Q: What does r2SCAN+SOC give for V_Sr^0 (site 1 of 2) in Sr3Ta2TiO9 (P-3m1) (pure-element reservoirs, 45-atom supercell)?
A: The E_f is 1.86 eV.

Q: What does MACE-MPA-0 (machine-learned potential) give for a neutral Ca vacancy in CaSnO3 (P21/c) (40-atom cell, from the pure elements)?
A: The E_f is 7.44 eV.

Q: What does r2SCAN+SOC give for V_Cu^0 in La2Pd2Cu (Immm) (pure-element reservoirs, 40-atom supercell) (remark: doubtful: it includes the strain energy of another functional's geometry)?
A: The E_f is 0.94 eV.

Task: estimate the r2SCAN+rVV10+SOC result for a neutral Cd-on-Pb antisite in Pb2CdSeTe2 (P-3m1) (24-atom cell, from the pure elements) (remark: doubtful: it includes the strain energy of another functional's geometry).
Answer: E_f 0.13 eV

Q: What does r2SCAN meta-GGA give for Cu_Ni^0 in NiCu2 (P-3m1) (27-site supercell, μ_Cu at the Cu-rich limit)?
A: The E_f is -0.02 eV.

Task: estimate the LAK result for Te_Pb^0 (site 2 of 2) in Pb2TeO5 (P-1) (pure-element reservoirs, 32-atom supercell) (remark: doubtful: it includes the strain energy of another functional's geometry).
Answer: E_f 0.60 eV

Q: What does r2SCAN meta-GGA give for a neutral vanadium-on-Ge antisite in VCrMnGe (F-43m) (pure-element reservoirs, 32-atom supercell) (remark: doubtful)?
A: The E_f is -0.47 eV.

Task: estimate the optB88-vdW result for V_Ni^0 in YNiAl4 (P2_1/m) (pure-element reservoirs, 24-atom supercell) (remark: doubtful: it includes the strain energy of another functional's geometry).
Answer: E_f 1.86 eV

Q: What does r2SCAN meta-GGA give for Si_Ge^0 (site 1 of 3) in SnSi7C2Ge6 (Imm2) (pure-element reservoirs, 32-atom supercell)?
A: The E_f is -0.09 eV.

Q: What does BEEF-vdW give for V_Au^0 (10-fold site) in Au7GaSn2Sb2 (I4/mmm) (pure-element reservoirs, 24-atom supercell) (remark: doubtful: it includes the strain energy of another functional's geometry)?
A: The E_f is -0.54 eV.

Task: estimate the DFT (PBEsol) result for O_i^0 in cubic SrFeO3 (pure-element reservoirs, 35-atom supercell).
Answer: E_f 1.91 eV

Task: estimate the TM result for V_C^0 (next to 6 Hf) in ordered Hf0.75Zr0.25C (Pm-3m) (pure-element reservoirs, 64-atom supercell) (remark: doubtful: it includes the strain energy of another functional's geometry).
Answer: E_f 1.59 eV

Q: What does r2SCAN+rVV10 give for Y_Li^0 in LiYS2 (I4_1/amd) (pure-element reservoirs, 32-atom supercell) (remark: doubtful)?
A: The E_f is -0.82 eV.

Task: estimate the r2SCAN meta-GGA result for Ga_Te^0 in ZnInGaSe3Te (P1) (pure-element reservoirs, 35-atom supercell).
Answer: E_f 2.26 eV

Q: What does HSE06 hybrid DFT give for V_P^0 (site 3 of 4) in ordered AlP0.75As0.25 (Amm2) (pure-element reservoirs, 32-atom supercell) (remark: doubtful: it includes the strain energy of another functional's geometry)?
A: The E_f is 4.66 eV.

Q: What does r2SCAN meta-GGA give for V_Hg^0 in CsNaHgTe2 (I-4m2) (pure-element reservoirs, 45-atom supercell)?
A: The E_f is 1.96 eV.

Q: What does optB88-vdW give for V_Pt^0 (site 1 of 3) in Ca2Pt4AuSn3 (P-4m2) (pure-element reservoirs, 30-atom supercell) (remark: doubtful: it includes the strain energy of another functional's geometry)?
A: The E_f is 0.92 eV.

Q: What does DFT-LDA give for a neutral N interstitial in ScIn6GaN8 (C2/m) (32-atom cell, from the pure elements) (remark: doubtful: it includes the strain energy of another functional's geometry)?
A: The E_f is 1.43 eV.

Q: What does TM give for C_i^0 in Ba3Rh2BiO9 (P-3m1) (pure-element reservoirs, 30-atom supercell) (remark: doubtful: it includes the strain energy of another functional's geometry)?
A: The E_f is -0.17 eV.

Task: estimate the rVV10 result for V_O^0 (next to 2 Co and 1 Ni) in Co3NiO8 (R-3m) (pure-element reservoirs, 24-atom supercell).
Answer: E_f 1.82 eV

Task: estimate the DFT (PBEsol) result for V_O^0 (site 3 of 3) in Sr2Zn3O5 (Immm) (pure-element reservoirs, 50-atom supercell).
Answer: E_f 3.86 eV

Task: estimate the SevenNet-l3i5 (machine-learned potential) result for S_As^0 in NpAsS (P4/nmm) (pure-element reservoirs, 24-atom supercell).
Answer: E_f -0.34 eV

Task: estimate the PET-MAD-S 1.6 (machine-learned potential) result for V_Al^0 in Ti3AlO (Cmcm) (pure-element reservoirs, 30-atom supercell).
Answer: E_f 2.80 eV

Q: What does HSE06 hybrid DFT give for a neutral Ga-on-Co antisite in AgCo2GaF8 (Cmmm) (24-atom cell, from the pure elements) (remark: not the ground state; doubtful: it includes the strain energy of another functional's geometry)?
A: The E_f is 1.88 eV.

Q: What does rVV10 give for V_S^0 (next to 2 Nb and 1 Ta) in Ta2NbMoS8 (Pmm2) (pure-element reservoirs, 24-atom supercell)?
A: The E_f is 2.59 eV.

Q: What does mBEEF give for H_i^0 in Hf2S3 (R-3) (30-site supercell, μ_S at the S-rich limit) (remark: doubtful: it includes the strain energy of another functional's geometry)?
A: The E_f is 0.55 eV.

Q: What does r2SCAN+SOC give for a neutral Bi-on-Te antisite (site 1 of 2) in Y6Ge2BiTe3 (C2/m) (36-atom cell, from the pure elements) (remark: doubtful: it includes the strain energy of another functional's geometry)?
A: The E_f is 1.18 eV.

Task: estimate the DFT (PBEsol) result for V_Ga^0 in CrGaB2O6 (R-3) (pure-element reservoirs, 40-atom supercell).
Answer: E_f 5.68 eV

Task: estimate the rVV10 result for a neutral Te vacancy (site 2 of 2) in Al2Te2ClI (Cm) (36-atom cell, from the pure elements).
Answer: E_f 2.40 eV

Q: What does r2SCAN meta-GGA give for a neutral Hg-on-Zn antisite (next to 2 Se and 2 Te) in Hg3Zn2Se2Te3 (Cm) (30-atom cell, from the pure elements)?
A: The E_f is 0.84 eV.

Task: estimate the DFT (PBEsol) result for a neutral Ti vacancy (site 1 of 2) in TiMoC (R3m) (24-atom cell, from the pure elements).
Answer: E_f 4.26 eV

Q: What does HSE06 hybrid DFT give for Ag_Pt^0 in Pt2AgSn4 (R-3m) (pure-element reservoirs, 28-atom supercell) (remark: doubtful: it includes the strain energy of another functional's geometry)?
A: The E_f is 2.15 eV.